First-principles data

With DFT-PBEsol, we obtain for YBiO4 (C2/c) a mh* (harmonic average over directions) of 2.775 m0, a G_Hill of 58.86 GPa, an aggregate Young's modulus Y (VRH) of 154.3 GPa, a Poisson's ratio (Hill) of 0.311 and a longitudinal wave velocity of the polycrystalline aggregate of 5.289 km s⁻¹.

With r2SCAN+D3(BJ)-ATM, we obtain for a Lu substitutional on Sn in A15 Ta3Sn (1-in-8 replacement) a density of electronic states g(E) within roughly 0.4 eV on either side of the Fermi level of 0.870 states/eV per atom.

Calculations on the (100) tetragonal Zn5SeTe4 surface (I-4m2, tetragonal) (6.4 Å thick film) with vdW-DF2 yield an E_vac − E_CBM of 4.21 eV.

With rVV10, we obtain for the (100) tetragonal Mg2LaPd2 surface (I4/mmm, tetragonal) (10.3 Å thick film) (remark: doubtful) a density of electronic states g(E) within roughly 0.2 eV on either side of the Fermi level of 0.480 states/eV per atom.